Computed values

When the oxygen vacancy with an added hydrogen atom near the interface of orthorhombic Hf0.5Zr0.5O2(100) deposited on amorphous SiO2 (depth in a-SiO2 = 1.9 Å, relative to interface 1) is calculated with r2SCAN meta-GGA (remark: one site in one model; one charge is only metastable; the passivant doesn't stay bonded at the defect; the same calculation in HSE06 missed its lab check), the thermodynamic transition level (+1/0) with respect to the valence band maximum of orthorhombic Hf0.5Zr0.5O2 is 4.82 eV.
When H_i near the o-Hf0.5Zr0.5O2(100)/a-Al2O3 interface (depth 0.2 Å in o-Hf0.5Zr0.5O2 (from interface 2), 1 O neighbours at q = +1, 1 Al neighbours at q = -1) is calculated with HSE06 hybrid DFT (remark: one site in one model; its depth differs with its charge; this method missed its lab check), the thermodynamic transition level (+1/-1) with respect to the valence band maximum of orthorhombic Hf0.5Zr0.5O2 is 3.77 eV, the E_C − ε(+1/-1) for orthorhombic Hf0.5Zr0.5O2 is 1.79 eV, the thermodynamic charge-state transition energy (+1/-1) measured from the valence band top of amorphous Al2O3 is 3.30 eV and the (+1/-1) charge transition level below the CBM of amorphous Al2O3 is 2.14 eV.